orthorhombic MgSb2S4 (space group Cmc21) was studied in r2SCAN+rVV10, where its ΔE_f equals -0.71 eV atom⁻¹.
Ge2S3 (space group Cmcm) was studied in r2SCAN+rVV10, where its ΔE_f equals -0.35 eV atom⁻¹.
tetragonal MgSr3GeP4 (space group P-42m) was studied in r2SCAN, where its ΔE_f equals -0.76 eV atom⁻¹.
orthorhombic ordered In0.5Al0.5N (space group Pna21) was studied in HSE06, where its ΔE_f equals -0.70 eV atom⁻¹.
Within r2SCAN+U, monoclinic MnCoYF7 (space group Cc) is found to have a ΔE_f of -3.36 eV atom⁻¹.
Within r2SCAN, orthorhombic Nb3N4 (space group Cmcm) is found to have a ΔE_f of -1.12 eV atom⁻¹.
trigonal ordered Sc0.75Ga0.25N (space group P3m1) was studied in r2SCAN, where its ΔE_f equals -1.76 eV atom⁻¹.
Within r2SCAN, cubic Zr2MgO2N2 (space group F-43m) is found to have a ΔE_f of -2.44 eV atom⁻¹.
trigonal Zn2N (space group P-3m1) was studied in r2SCAN, where its ΔE_f equals 0.01 eV atom⁻¹.
Within r2SCAN+rVV10, orthorhombic AgAsSe3 (space group Pna21) is found to have a ΔE_f of -0.08 eV atom⁻¹.
monoclinic BaYO4B (space group P21/c) was studied in HSE06, where its ΔE_f equals -3.17 eV atom⁻¹.
Within r2SCAN, tetragonal Pd5CoVMg (space group P4/mmm) is found to have a ΔE_f of -0.33 eV atom⁻¹.
rhombohedral As7Te7Cl6F (space group R3) was studied in r2SCAN+rVV10, where its ΔE_f equals -0.46 eV atom⁻¹.
Within r2SCAN+rVV10, monoclinic SnGe2Sb (space group C2/m) is found to have a ΔE_f of 0.05 eV atom⁻¹.
Within r2SCAN+rVV10, orthorhombic ZnSnN2 (space group Pna21) is found to have a ΔE_f of -0.15 eV atom⁻¹.
monoclinic Ru3MnCr2Ba3H18 (space group Cc) was studied in r2SCAN, where its ΔE_f equals -0.34 eV atom⁻¹.